First-principles data

crystal; symmetry; case; theory; remark; result
Sr2TiSnO6; I4/m, tetragonal; -; DFT-HSE06; without LO-TO splitting; highest zone-center phonon frequency 822 cm-1
Sc2InS; R3m, rhombohedral; -; DFT-HSE06; doubtful; mean Fermi velocity 4.896 10⁵ m/s
Cd4S3Se; I4/mmm, tetragonal; under uniaxial strain of -1% in the [100] direction; DFT-r2SCAN; -; theoretical band gap 0.4 eV
MgCuZn2; I4/mmm, tetragonal; -; DFT-HSE06; -; lowest optical phonon at the zone centre (negative if imaginary) 110.2 cm⁻¹
BaMgOPo; P63mc, hexagonal; ε_biax = +3% in the (0001) plane; r²SCAN+D4; -; "energy relative to the unstrained cell 13.43 meV/atom; mean in-plane stress, positive in tension 2.431 GPa"
TiNiSi4; R-3m, rhombohedral; -; DFT-HSE06; -; "density of states within about 0.2 eV of the Fermi level 0.261 states/eV per atom; shear modulus (Hill average) 83.13 GPa; Young's modulus (Hill average) 209.8 GPa; elastic constant C11 239.4 GPa; elastic constant C12 118.0 GPa; elastic constant C13 73.03 GPa"
Zn2Sn2Se3Te; Cm, monoclinic; -; DFT-PBEsol; -; highest zone-centre vibration of the computed cell 209.2 cm⁻¹
PdMnO2; R-3m, rhombohedral; -; DFT-r2SCAN; -; "density of states within about 0.2 eV of the Fermi level 0.497 states/eV per atom; mean Fermi velocity 2.987 10⁵ m/s; spin polarisation near the Fermi level 39.90 %; largest spin moment on one atom 3.475 μB"